Task: estimate the r²SCAN-L result for rock-salt ytterbium(II) sulfide (space group Fm-3m, #225) (remark: the same as without the splitting, since it is a metal in r²SCAN-L).
Answer: ω_max(Γ) with LO-TO splitting 222 cm-1
Measurements on YbS (Fm-3m) find a zone-centre LO phonon of 272 cm⁻¹ (IR).

Q: What does BLYP give for Nb2CAs MAX phase (remark: the same as without the splitting, since it is a metal in BLYP)?
A: The ω_max(Γ) with LO-TO splitting is 553 cm-1.

Q: What does PBE+D3 give for m-gallium monotelluride?
A: The ω_max(Γ) with LO-TO splitting is 277 cm-1.

Q: What does PBEsol give for cubic perovskite strontium titanium trioxide?
A: The ω_max(Γ) with LO-TO splitting is 764 cm-1.

Task: estimate the RPBE result for B1 rubidium fluoride.
Answer: ω_max(Γ) with LO-TO splitting 234 cm-1 and zone-center LO phonon frequency 234 cm-1
In experiments on RbF (Fm-3m), the zone-centre LO phonon is 286 cm⁻¹ (infrared reflectivity oscillator fit).

Q: What does revPBE+D3 give for neodymium gallium oxide (space group Pnma, #62)?
A: The ω_max(Γ) with LO-TO splitting is 661 cm-1.

Task: estimate the PBE+D3 result for rock-salt europium sulphide (space group Fm-3m, #225) (remark: the same as without the splitting, since it is a metal in PBE+D3).
Answer: ω_max(Γ) with LO-TO splitting 216 cm-1
When EuS (Fm-3m) is measured, the zone-centre LO phonon is 266 cm⁻¹ (300 K).

Q: What does PBE+D3 give for 312 MAX phase Ti3GeC2 (remark: the same as without the splitting, since it is a metal in PBE+D3)?
A: The ω_max(Γ) with LO-TO splitting is 683 cm-1.